{"compound": "In₃CuP₂Te₂", "space_group": "No. 42", "method": "r2SCAN", "computed band gap [eV]": 0.4}
{"compound": "NbTiSbO₆", "space_group": "No. 33", "method": "r2SCAN", "net magnetic moment [μB per atom]": 0.0}